The reaction Ge2H6(g) → Ge2H5* + H* (dissociative adsorption) at two top atoms that face each other across a trough (bare Si and bare Si) on otherwise H-covered Si(110) (1.25 nm² cell) was studied in HSE06-D3(BJ)//r2SCAN+rVV10 (remark: not checked against measurements), where its E_ads of the unreacted molecule (negative = bound) equals -0.52 eV and its E_rxn (product vs. separated reactants) equals -2.86 eV.

The reaction O-H* + SiI4 → O-SiI3* + HI (first ligand exchange) on hydroxylated α-phase Al2O3(0001) at 15.3 bridging OH per nm² (A_cell = 1.37 nm²) was studied in HSE06-D3(BJ)//r2SCAN+rVV10 (remark: not checked against measurements), where its binding energy of the reactant to the surface (negative if bound) equals -0.92 eV, its overall reaction energy ΔE (isolated reactants → isolated products) equals -0.64 eV, its reaction energy ΔE at the best site sampled, with reactants and products at infinite separation equals -0.98 eV, its reaction energy from isolated reactants to adsorbed products (before desorption) equals -1.19 eV and its gaseous product desorption energy equals 0.55 eV.

The reaction N-H* + SiHMe3 → N-SiMe3* + H2 (first ligand exchange) on (0001) surface of β-Si3N4 covered with NH2 (6.0 nm⁻²) and NH (6.0 nm⁻²) (A_cell = 1.50 nm²) was studied in rev-vdW-DF2//r2SCAN+rVV10 (remark: not checked against measurements), where its binding energy of the reactant to the surface (negative if bound) equals -0.34 eV, its overall reaction energy ΔE (isolated reactants → isolated products) equals -0.71 eV, its reaction energy from isolated reactants to adsorbed products (before desorption) equals -0.76 eV and its gaseous product desorption energy equals 0.05 eV.

The reaction O-BH2* + H2O → O-BH(OH)* + H2 (co-reactant's ligand exchange; following O-H* + BH3 → O-BH2* + H2; the grafted B is bonded to one O of the surface) on (101)-oriented alpha-cristobalite SiO2 with a silanol number of 4.9 OH/nm2 (all single silanols) (A_cell = 1.63 nm²) was studied in rev-vdW-DF2//r2SCAN+rVV10 (remark: not checked against measurements), where its binding energy of the reactant to the surface (negative if bound) equals -0.86 eV, its overall reaction energy ΔE (isolated reactants → isolated products) equals -1.36 eV, its reaction energy ΔE at the best site sampled, with reactants and products at infinite separation equals -1.54 eV, its reaction energy from isolated reactants to adsorbed products (before desorption) equals -1.41 eV and its gaseous product desorption energy equals 0.05 eV.

Within HSE06-D3(BJ)//r2SCAN+rVV10, the etch step (*Ge)2(*GeH)Si(OH) + HBr(g) → (*Ge)(*GeH)SiBr(OH) + *GeH (HBr breaking the Si-Ge back bond) on OH/H-terminated Si0.5Ge0.5(100) (OH on Si and H on Ge in each dimer, alternating sides of the row) (Si site with initial bond lengths Si-O 1.66 Å and Si-Ge 2.39, 2.39, 2.46 Å, breaking the 2.39 Å bond, 1.22 nm² cell) (remark: not checked against measurements; one random arrangement of the alloy) is found to have an adsorption energy ΔE_ads of the unreacted species (more negative = more strongly bound) of -0.53 eV, an energy of reaction (infinitely separated reactants to product) of -0.23 eV and a reaction energy ΔE at the best site identified (product minus isolated reactants) of -0.52 eV.

The ligand transfer F* + AlCl(CH3)2 → CH3* + AlFCl(CH3), which hands CH3 to a top Sc atom (originally bonded to 6 F) on ScF3(100) at its sixfold site (1.62 nm² cell) was studied in HSE06-D3(BJ)//r2SCAN+rVV10 (remark: not checked against measurements), where its adsorption energy E_ads prior to reaction, with negative values for exothermic adsorption equals -2.16 eV, its overall reaction energy, separated reactants to separated products equals 0.67 eV, its reaction energy from the separated reactants to the adsorbed products, before desorption equals -2.06 eV and its E_des of the gaseous product equals 2.73 eV.

Within rev-vdW-DF2//r2SCAN+rVV10, the reaction H2S(g) → SH* + H* (dissociative adsorption) at two atoms of one trimer (bare As and bare As) on bare GaAs(111)B surface in its (2×2) phase (in-plane supercell area 1.66 nm²) (remark: not checked against measurements) is found to have an E_ads of the unreacted molecule (negative = bound) of -0.22 eV.

Within RPBE//r2SCAN+rVV10, the etch step *ZnF + HF(g) → *ZnF-F + H (on 1 S) (HF splitting its H-F bond; once the site has reacted with 1 HF) on bare zinc-blende ZnS(110) (1.22 nm² cell) (remark: not checked against measurements) is found to have an adsorption energy E_ads prior to reaction, with negative values for exothermic adsorption of -0.73 eV and a product energy with respect to the separated reactants of 0.19 eV.